Simulation summary

CoZnSe2 [P-4m2] / rVV10 (remark: not the ground state) / stiffness matrix element C12 8.24 GPa / stiffness matrix element C13 15.89 GPa / stiffness matrix element C33 31.02 GPa / stiffness matrix element C44 11.68 GPa / maximum atom-resolved spin moment 2.030 μB / isotropic Poisson ratio (VRH) 0.278
Al2PtNiCo3Ti3 [Cm], uniaxially strained by -2.4% along [010] / DFT-r2SCAN / electronic density of states near the Fermi level (within about 0.2 eV) 0.568 states/eV per atom / spin polarization ratio near the Fermi energy 13.41 % / maximum atom-resolved spin moment 1.447 μB / E(ε) − E(0) 2.314 meV/atom / uniaxial normal stress (compression negative) -2.427 GPa
SeO2Cl2 [Fdd2] / HSE06+D3 (remark: doubtful: it relaxed to a cell whose proportions differ from the given one's by over 8%) / calculated direct gap E_g,dir 4.376 eV / hole effective mass (harmonic mean over directions) 4.413 m0
AuZnRbTe2 [Cmme], (010) biaxial strain, ε = -2.4% / DFT-HSE06 / lattice parameter a 6.438 Å / lattice parameter b 14.86 Å / unit cell dimension c 6.994 Å / D_calc 5.987 g/cm^3 / mean NN distance 2.866 Å / shortest center-to-vertex distance in the Au coordination polyhedron 2.587 Å
Ni4Pd2FeMn [P4/mmm] / optB88-vdW / net magnetic moment μ 1.2 Bohr magnetons per atom
SnSe [I4/m], (001) biaxial strain, ε = -1.6% / PET-OMat-S (machine-learned potential) / E(ε) − E(0) 1.029 meV/atom / mean in-plane stress (negative in compression) -0.303 GPa
C28H12F4N4O2S2 [P-1], pressurized to 2 GPa / HSE06+D3 / calculated direct gap E_g,dir 0.808 eV
Cu2GeTe3 [Imm2] / GAM / electronic density of states near the Fermi level (within about 0.2 eV) 0.161 states/eV per atom
Fe2MoTe6 [C2/m] / DFT-HSE06 (remark: doubtful: it includes the strain energy of another functional's geometry) / heat of formation 0.1 eV atom⁻¹
Au2CaGeS2Se2 [P21212] / M06-2X / calculated bandgap 4.3 eV
Al5Ni3IrRu [P4mm] / DFT-r2SCAN / lattice parameter a 2.942 Å / unit cell dimension c 14.35 Å / D_calc 8.078 g/cm^3 / mean NN distance 2.515 Å / shortest center-to-vertex distance in the Ni coordination polyhedron 2.493 Å / first-shell Ni bond distance (max.) 2.942 Å
BiAu5O5 [C2/m] / DFT-PBEsol / volume per atom 16 Å^3/atom
CrPd2O6 [C2/m], spins alternating (110) planes / rev-vdW-DF2 / electronic density of states near the Fermi level (within about 0.4 eV) 0.430 states/eV per atom / maximum atom-resolved spin moment 1.848 μB / total energy with respect to the ferromagnetically initialized calculation 116.4 meV per Cr atom
GaBi3S3Te3 [Pm], +2.4% equibiaxial strain in (001), other strain components zero / DFT-HSE06 / calculated bandgap 1.1 eV
MoZr2Mg [P4/mmm] / DFT-HSE06 (remark: doubtful: it includes the strain energy of another functional's geometry) / heat of formation 0.0 eV atom⁻¹
AlMg2Si2 [Immm], uniaxially strained by -0.8% along [010] / r2SCAN+D3(BJ) / volume per atom 17 Å^3/atom